DFT results

At the PBEsol+DMFT level, La2MnIr2 [#12] shows a largest lasting moment of a d shell in the paramagnet of 3.564 μB and a largest instantaneous moment of a d shell of 3.725 μB. At the PBEsol+DMFT level, Y3CoZn2 [#123] (1 GPa) shows a largest lasting moment of a d shell in the paramagnet of 0.490 μB, a largest instantaneous moment of a d shell of 1.502 μB and a mass enhancement of the quasiparticles of 1.444. At the PBEsol+DMFT level, VRu2HfN4 [P3m1] shows a largest lasting moment of a d shell in the paramagnet of 0.227 μB, a largest instantaneous moment of a d shell of 1.625 μB and a mass enhancement of the quasiparticles of 1.183. At the PBEsol+DMFT level, Ru6CoCu [#200] shows a largest lasting moment of a d shell in the paramagnet of 0.711 μB, a largest instantaneous moment of a d shell of 1.645 μB and a mass enhancement of the quasiparticles of 1.555. At the PBEsol+DMFT level, Ti2V2CN3 [#65] (uniaxially strained by +3.6% along [001]) shows a largest lasting moment of a d shell in the paramagnet of 0.357 μB, a largest instantaneous moment of a d shell of 1.807 μB and a mass enhancement of the quasiparticles of 1.397. At the PBEsol+DMFT level, BaSrLiRuO6 [F-43m] shows a largest lasting moment of a d shell in the paramagnet of 0.449 μB, a largest instantaneous moment of a d shell of 1.743 μB and a mass enhancement of the quasiparticles of 1.228. At the PBEsol+DMFT level, Ca2RuO4 [#64] shows a largest lasting moment of a d shell in the paramagnet of 1.204 μB, a largest instantaneous moment of a d shell of 1.854 μB and a mass enhancement of the quasiparticles of 2.776. At the PBEsol+DMFT level, HfVS3Te [#156] ((0001)-plane biaxial strain: +3%) shows a largest lasting moment of a d shell in the paramagnet of 1.337 μB, a largest instantaneous moment of a d shell of 2.159 μB and a mass enhancement of the quasiparticles of 2.450. At the PBEsol+DMFT level, RuPd3Ge2Si2 [#99] (+1.5% (001) biaxial strain, out-of-plane dimension fixed) shows a largest lasting moment of a d shell in the paramagnet of 0.386 μB, a largest instantaneous moment of a d shell of 1.476 μB and a mass enhancement of the quasiparticles of 1.607. According to PBEsol+DMFT, IrCo2CuGa4 [#166] has a largest lasting moment of a d shell in the paramagnet of 0.276 μB, a largest instantaneous moment of a d shell of 1.391 μB and a mass enhancement of the quasiparticles of 1.391. At the PBEsol+DMFT level, Ti4Mn3Pd [#123] (uniaxially strained by -1.6% along [110]) shows a largest lasting moment of a d shell in the paramagnet of 0.632 μB, a largest instantaneous moment of a d shell of 2.066 μB and a mass enhancement of the quasiparticles of 1.447. According to PBEsol+DMFT, Co3Ni4 [#139] (uniaxially strained by +0.8% along [001]) has a largest lasting moment of a d shell in the paramagnet of 1.035 μB, a largest instantaneous moment of a d shell of 1.657 μB and a mass enhancement of the quasiparticles of 2.321.